Formula	Space group	System	Method	Remark	net spin moment [μ_B/atom]	experimental value
tetragonal MnFe2Al	I4/mmm, no. 139	at 3 GPa	LDA	-	0.0	MnFe2Al (L21) at ambient pressure: saturation moment per atom 0.395 μB (spontaneous magnetisation at 4.2 or 5 K)
rhombohedral CuCdGe2O6	R3, no. 146	-	r2SCAN+D3(BJ)	-	0.1	-
rhombohedral Hf2ZrCr2N5	R3m, no. 160	+1.5% biaxial strain in the (0001) plane	TPSS	-	0.5	-
hexagonal MnGa2SiO6	P-6m2, no. 187	-	TPSS	-	0.5	-
CuNi2P2O8	P21/c	-	r2SCAN	-	0.2	-
tetragonal TiAu2	I4/mmm, no. 139	-	LDA	-	0.0	-
monoclinic Rb6Fe2O5	Cm, no. 8	-	PBE+U	-	0.0	-
orthorhombic HfZrRu2O8	C222, no. 21	-	PBEsol	not the ground state	0.2	-